DFT results

In the lab, ZnSe (F-43m) shows a band gap of 2.6 eV (cubic). According to GW (G0W0 from LDA), zinc-blende ZnSe (space group F-43m) has a calculated smallest direct gap of 2.010 eV. At the GGA-PBE level, NaSbS2 (space group R-3m) shows an elastic constant C33 of 62.26 GPa, an elastic constant C44 of 25.55 GPa, a Poisson's ratio (Hill average) of 0.240, a longitudinal speed of sound in a polycrystal of 4.642 km/s, a transverse speed of sound in a polycrystal of 2.714 km/s and an elastic Debye temperature of 312.8 K. At the PBE+U level, Na2MnFeF7 (space group Imma) shows a largest spin moment on one atom of 4.640 μB. According to GGA-PBE, Ag3Cu3Sn2 (space group Pmm2) (-0.75% (100) biaxial strain) has a density of states within about 0.2 eV of the Fermi level of 0.274 states/eV per atom and a mean in-plane stress, positive in tension of -0.740 GPa.